Computed values

Compound & Case & Functional & Remark & Result \\
\hline
low-density amorphous InGaZnO4 (4.75 g/cm³) & Zn atom (bonded to 4 O; 3.97 Å from the defect) at interstitial H (charge -1; as a hydroxyl; nearest metals Ga at 2.5 Å, Zn at 2.5 Å, Ga at 2.9 Å, Zn at 2.9 Å and Zn at 3.2 Å) & HSE06 on r2SCAN geometries & such values missed their lab check; a learned potential made the glass; metals trap two of the electrons, and in HSE06 such forms are almost never as stable as charge +1; includes a lasting rearrangement of the glass & ⁶⁷Zn quadrupolar coupling constant C_Q 23.9 MHz \\
amorphous In-Zn oxide (In:Zn = 1:3) & Zn atom (bonded to 4 O at 1.93 to 2.03 Å), defect-free, quenched sample 3 & r2SCAN with semicore states & such values missed their lab check; a learned potential made the glass & ⁶⁷Zn quadrupolar coupling constant C_Q 17.3 MHz \\
amorphous indium gallium zinc oxide with an atomic ratio of In:Ga:Zn = 1:1:2 & Zn atom (bonded to 4 O at 1.91 to 2.07 Å), quenched sample no. 2, free of defects & r2SCAN with semicore states & such values missed their lab check; a learned potential made the glass & ⁶⁷Zn quadrupolar coupling constant C_Q 21.4 MHz \\
amorphous In-Ga-Zn oxide (In:Ga:Zn = 2:1:1) & Zn atom (bonded to 4 O; 3.26 Å from the defect) at interstitial H (charge -1; as H on metal; nearest metals Ga at 1.7 Å, Ga at 1.7 Å, Ga at 2.8 Å, Ga at 3.1 Å and Zn at 3.3 Å) & r2SCAN meta-GGA & such values missed their lab check; a learned potential made the glass; usually not the lowest form at this charge & ⁶⁷Zn quadrupolar coupling constant C_Q -28.0 MHz; quadrupolar asymmetry parameter η_Q 0.88 \\
a-GaZnO (Ga:Zn = 2:1) & Zn atom (bonded to 4 O; 2.76 Å from the defect) at an O vacancy (charge 0; the missing O was bonded to 1 Ga and 2 Zn; nearest metals Zn at 1.3 Å, Ga at 1.8 Å, Zn at 2.8 Å, Ga at 3.0 Å and Zn at 3.1 Å) & HSE06 on r2SCAN geometries & such values missed their lab check; a learned potential made the glass; includes a lasting rearrangement of the glass & ⁶⁷Zn quadrupolar coupling constant C_Q -34.8 MHz \\
amorphous In-Ga-Zn oxide (In:Ga:Zn = 1:3:6) & Zn atom (bonded to 5 O; 3.81 Å from the defect) at interstitial H (charge +1; as a hydroxyl; nearest metals Ga at 2.4 Å, Zn at 2.4 Å, Zn at 2.6 Å, Ga at 3.2 Å and Zn at 3.4 Å) & r2SCAN meta-GGA & such values missed their lab check; a learned potential made the glass & ⁶⁷Zn quadrupolar coupling constant C_Q -26.0 MHz; quadrupolar asymmetry parameter η_Q 0.78 \\
amorphous Ga-Zn oxide (Ga:Zn = 1:5) & Zn atom (bonded to 4 O; 3.61 Å from the defect) at interstitial H (charge -1; as H on metal; nearest metals Zn at 1.7 Å, Zn at 1.8 Å, Zn at 2.6 Å, Zn at 3.3 Å and Zn at 3.3 Å) & r2SCAN meta-GGA & such values missed their lab check; a learned potential made the glass; usually not the lowest form at this charge & ⁶⁷Zn quadrupolar coupling constant C_Q 27.0 MHz; quadrupolar asymmetry parameter η_Q 0.37 \\
amorphous indium gallium zinc oxide with an atomic ratio of In:Ga:Zn = 1:1:4 & Zn atom (bonded to 4 O at 1.96 to 2.01 Å), quenched sample no. 2, free of defects & r2SCAN meta-GGA & such values missed their lab check; a learned potential made the glass; the sign means little, as η is near 1 & ⁶⁷Zn quadrupolar coupling constant C_Q 12.8 MHz; quadrupolar asymmetry parameter η_Q 0.94 \\